Simulation summary

crystal	symmetry	case	theory	result
(11-20)-oriented magnesium tin nitride surface	No. 160	slab thickness = 5.1 Å	PBE+D3(BJ)	ionization energy 4.89 eV
NaSi2	P4132	neutral Na vacancy, 24-atom cell, Na-rich	PET-MAD-S 1.6+D3(BJ) (machine-learned potential)	formation energy 2.02 eV
(11-20)-oriented BAlNP surface	No. 160	slab thickness = 7.9 Å	DFT (PBEsol)	electron affinity 4.28 eV
In5Ga3Se5S3	No. 1	Se_In (q = 0) center (site 5 of 5), 32 atoms/cell	PBE+D4	net spin moment of the cell 1 μB; largest spin moment on one atom 0.560 μB